DFT results

Formula, Space group, System, Functional, Remark, Result
Ba2MgAg7, #115, "neutral Mg-on-Ag antisite defect (MgAg) (site 4 of 5), relative to the pure elements, supercell of 30 atoms", GGA-PBEsol, -, formation enthalpy -0.08 eV
Y2NO(11-20) surface, #166, slab thickness = 10.2 Å, r²SCAN+D3(BJ), doubtful: it includes the strain energy of another functional's geometry, surface energy σ 2.21 J/m²
PtAg3, Pm-3m, "Cu substituting for Ag, 1 in 24", r²SCAN, -, substitution energy E_sub 0.17 eV
Ta6Fe7(10-11) surface, #166, slab thickness = 12.3 Å, optPBE-vdW, -, density of states N(E) averaged over approximately E_F ± 0.2 eV 1.282 states/eV per atom; spin polarization P close to the Fermi level -14.92 %; maximum spin magnetic moment on a single atom 2.450 μ_B
W3VS5Se3, P3m1, -, r²SCAN, -, density of states N(E) averaged over approximately E_F ± 0.4 eV 0.107 states/eV per atom; spin polarization P close to the Fermi level -39.76 %; maximum spin magnetic moment on a single atom 0.959 μ_B
orthorhombic perovskite SrZrO3, #62, "P dopant on an O site (PO) (site 2 of 2), 4.17% P doping", BEEF-vdW, -, total spin moment per cell 1 μ_B; maximum spin magnetic moment on a single atom 0.327 μ_B
GaNbO4, I41md, "(110) surface, 7.0 Å film", r²SCAN+rVV10, -, ionization potential (IP) 8.15 eV
stannite Cu2CdSiTe4, #121, "Pd dopant on a Cd site (PdCd), on 1 of 4 sublattice sites", HSE, -, computed max. energy gap near E_F 0.813 eV; computed energy separation between the highest filled and lowest empty states 0.000 eV
GeSi5(100) surface, #31, "H-passivated thin film, t = 7.7 Å", DFT-LDA, -, E_vac − E_CBM 3.68 eV
W2AlInO8, C2/c, -, r²SCAN, -, ΔH_f -2.29 eV/atom
Mg6Pd5Sn, #12, "neutral N interstitial (N_i), 24-atom simulation cell", r²SCAN+rVV10, -, density of states N(E) averaged over approximately E_F ± 0.4 eV 0.301 states/eV per atom
CuO, #131, "Mn dopant on a Cu site (MnCu), on 1 of 16 sublattice sites", r²SCAN, -, spin polarization P close to the Fermi level 11.91 %; total spin moment per cell 3.102 μ_B; maximum spin magnetic moment on a single atom 3.239 μ_B
Cd3HgTe4, #38, "As dopant on a Te site (AsTe) (next to 4 Cd), on 1 of 16 sublattice sites", r²SCAN+D3(BJ)-ATM, doubtful: it includes the strain energy of another functional's geometry, substitution energy E_sub 1.49 eV
HfRuSb, #216, "neutral Hf-on-Sb antisite defect (HfSb), relative to the pure elements, supercell of 24 atoms", PET-OMat-S (machine-learned potential), -, formation enthalpy 0.34 eV
TaW3S7Se, #6, "neutral Cu interstitial (Cu_i), 24-atom simulation cell", r²SCAN, -, density of states N(E) averaged over approximately E_F ± 0.4 eV 0.127 states/eV per atom
4H-ZnS, P63mc, "Zr substituting for Zn (site 2 of 2), 1 in 16", TM, "doubtful: the moment doesn't fit the electron count, so bands are partly filled on this k-mesh", total spin moment per cell 1.889 μ_B; maximum spin magnetic moment on a single atom 1.048 μ_B
zircon-type ScAsO4, #141, -, rSCAN, -, harmonic average of the effective mass of holes over crystal directions 2.557 m₀
ScPd6Ga2(010) surface, #12, slab thickness = 9.0 Å, r²SCAN, -, computed band gap 0.00 eV
TiRu6Si5, #65, -, GGA-PBEsol, -, ΔH_f -0.77 eV/atom
CrO2F2, P21/c, "V substituting for Cr, 1 in 8", optB88-vdW, doubtful: it includes the strain energy of another functional's geometry, substitution energy E_sub -0.48 eV
AgGa3Al, P63mc, -, mBEEF, doubtful, density of states N(E) averaged over approximately E_F ± 0.4 eV 0.322 states/eV per atom
ZrIr2In(100) surface, #139, slab thickness = 8.6 Å, vdW-DF-C09, -, density of states N(E) averaged over approximately E_F ± 0.2 eV 0.466 states/eV per atom
HfWO4, I41md, "(100) surface, 10.2 Å film", HSE, doubtful: it includes the strain energy of another functional's geometry, surface energy σ 1.06 J/m²
Y2Sc3InN6, #10, "As dopant on a N site (AsN) (next to 4 Sc and 2 Y), on 1 of 12 sublattice sites", HSE, -, computed max. energy gap near E_F 0.936 eV; computed energy separation between the highest filled and lowest empty states 0.936 eV
HfNb3C2N2(010) surface, #8, slab thickness = 6.1 Å, HSE, doubtful: it includes the strain energy of another functional's geometry, surface energy σ 2.98 J/m²
MoCu4, I4/mmm, "(110) surface, 7.2 Å film", SG4, -, density of states N(E) averaged over approximately E_F ± 0.2 eV 0.608 states/eV per atom
TaNb4CN4, #107, -, SevenNet-l3i5 (machine-learned potential), -, frequency of the lowest Γ-point optical mode (negative values denote imaginary frequencies) 64.21 cm⁻¹
FrKI2, #166, -, GGA-PBEsol, -, elastic stiffness c13 9.20 GPa; elastic stiffness c33 15.39 GPa; elastic stiffness c44 8.86 GPa; polycrystalline Poisson's ratio ν (Hill average) 0.300; polycrystalline longitudinal elastic wave velocity v_l 2.023 km s⁻¹; transverse sound velocity v_t of the polycrystalline aggregate 1.081 km s⁻¹
TiNb2Cu(110) surface, #99, slab thickness = 9.2 Å, BEEF-vdW, -, electron work function 4.52 eV
W4Mo3CrC8, #38, "neutral vacancy on the Mo sublattice (VMo) (site 2 of 3), 32-atom simulation cell", r²SCAN, -, density of states N(E) averaged over approximately E_F ± 0.4 eV 0.268 states/eV per atom
SrZn3Ga9, #2, -, SOGGA, -, density of states N(E) averaged over approximately E_F ± 0.4 eV 0.343 states/eV per atom
In4AlN2As3, #1, -, SG4, -, density of states N(E) averaged over approximately E_F ± 0.4 eV 0.126 states/eV per atom